Computed values

Within transition-state theory on HSE06-D3(BJ)//r²SCAN+rVV10, the reaction O-H* + Hf(MeCp)2Me(OMe) → O-Hf(MeCp)2(OMe)* + CH4 (Hf(MeCp)2Me(OMe) = methoxo(methyl)bis(methylcyclopentadienyl)hafnium) at a full inhibitor layer of butanethiol (bound by BuSH + OH* → C4H9S* + H2O; 3.3 per nm²) on a-HfO₂ (6.7 OH/nm²) (1.19 nm² supercell, gas pressure 10 Pa) (remark: not checked against measurements; a surface atom is drawn up, over an unknown barrier; an unconfirmed saddle; one patch of a glass that a learned potential made; the separated products may be too high; with estimated vibrations) is found to have a log10(net TOF / s⁻¹) at 150 °C, without competing reactions of -24.1, a log10(net TOF / s⁻¹) at 250 °C, without competing reactions of -20.4 and a log10(net TOF / s⁻¹) at 350 °C, without competing reactions of -17.9.
Within HSE06 ΔSCF on r²SCAN+rVV10 geometries, a surface N atom (bonded to 2 H and Si, and to Ir of the adsorbate; 0.3 Å above the adsorbate-free surface's top heavy atom) beside the adsorbed product of the step N-H* + Ir(acac)3 → N-Ir(acac)2* + Hacac on (0001)-oriented β-Si₃N₄ with surface concentrations of 6.0 × 10¹⁴ NH₂/cm² and 6.0 × 10¹⁴ NH/cm² (0.67 nm⁻² coverage) (remark: its lab check passed, but had no case like this; the product may have lower forms) is found to have a N 1s core-electron binding energy (CEBE) from the adsorbate-free substrate's vacuum level on a scale anchored to one measured line of 403.48 eV and a nitrogen 1s core-electron binding energy shift (ΔCEBE) from the same level in the substrate of 3.05 eV.
Within ωB97M-V//ωB97X-D3(BJ), gaseous AlCl(OiPr)⁻ (anion of: chloro(isopropoxo)aluminium) is found to have a spin multiplicity of the ground state of 1.
the reaction of HF with the indium silicate model compound In(OH)₂(H₂O)-OSi(OH)₃ to break the In–O bond under aqueous conditions (1 M etchant, 3 more waters treated explicitly, bond from the metal to the incoming group forms first) was studied in ωB97M-V/C-PCM//B3LYP-D4 (remark: this method missed its lab check; the change with temperature is unreliable; the metal has fewer neighbors than in many solids, so may react far more easily than its film; the metal may hold too few waters; ωB97M-V's barriers on metals are below measured ones; forms with a further bridge, which can be much lower, were left out), where its log10 of the reaction rate per bond in 1/s from the Eyring equation at 80 °C with 1 M etchant equals 7.3.
N on O's site in amorphous Ga2O3 (at an O site originally bonded to Ga at 1.90 Å, Ga at 1.90 Å, Ga at 1.98 Å) was studied in HISS (remark: a learned potential made the glass; not checked against measurements, and a related check on crystals missed; a single hole may be bound too weakly; one site in one model), where its effective electron correlation energy (U) equals 0.96 eV.
Within ωB97M-V//ωB97X-D3(BJ), the gas-phase dissociation InMe3(py)⁺ → InMe2(py)⁺ + CH3 (py: pyridine) (remark: not checked against measurements) is found to have an energy of dissociation at 0 K of 0.39 eV.
Within r²SCAN+rVV10, polar orthorhombic ZrO₂ (space group 29) with cation-site Sb at 18.8% and compensating O vacancies on 4.69% of the O sublattice (unstressed, one Zr₂₆Sb₆O₆₁ special quasi-random structure, single-domain, long axis labelled 1, positive 3 along the polarization relative to the fluorite parent phase) (remark: not checked against measurements; uncertain, as one strain is very soft) is found to have a piezoelectric charge constant d33 of -1.1 pm/V, a piezoelectric charge constant d31 of -4.4 pm/V, a piezoelectric charge constant d32 of -2.6 pm/V, a piezoelectric charge constant d15 of -6.7 pm/V and a piezoelectric charge constant d24 of 6.2 pm/V.
Within RPBE//rev-vdW-DF2, loss of one I atom from adsorbed SiI₃CH₂CHCH₂ to the surface, forming SiI₂CH₂CHCH₂* and I*, on Si-terminated NiSi₂(111) (remark: not checked against measurements) is found to have a ΔE of reaction with adsorbates at infinite separation of -0.99 eV.
the isolated neutral Kr–Ba diatomic system (lowest-energy state found, with respect to the isolated atoms) was studied in scalar-relativistic Hartree-Fock (remark: not checked against measurements), where its interatomic potential at 2.4 Å equals 3.529 eV, its interatomic potential at 2.6 Å equals 1.993 eV, its interatomic potential at 2.8 Å equals 1.178 eV, its interatomic potential at 3 Å equals 0.747 eV, its interatomic potential at 3.25 Å equals 0.474 eV and its interatomic potential at 3.5 Å equals 0.331 eV.
interstitial C near the interface of SiO2 on 4H-SiC(11-20) (4.7 Å into the amorphous SiO2 from interface 1, bonded to 2 O + 1 Si at charge +2, bonded to 1 O + 2 Si at charge -2, Fermi level at the VBM of 4H-SiC, against graphite) was studied in r2SCAN (remark: one site in one model; includes a wider rearrangement of the stack; the defect moves or rebonds away from this site; not converged with the cell's size; not checked against measurements), where its defect formation energy E_f for q = +1 equals 4.34 eV.
An O atom (bonded to 1 In and 2 Ga at 1.96 to 2.22 Å) in amorphous oxide with a metal composition of In:Ga:Zn = 4:2:3 (no defects, quench #1) was studied in HSE06 on r²SCAN geometries (remark: such values missed their lab check; a learned potential made the glass; the sign means little, as η is near 1), where its C_Q(¹⁷O) equals 3.59 MHz.
S at the fcc Cu Σ17(410)[001] symmetric tilt grain boundary (0.79 nm² per solute atom) was studied in RPBE (remark: only its sign in r2SCAN was checked against measurements), where its solute-induced change in the work of separation per solute atom in the Rice-Wang model, lowest-energy site on either fracture surface (negative = embrittling) equals -1.63 eV.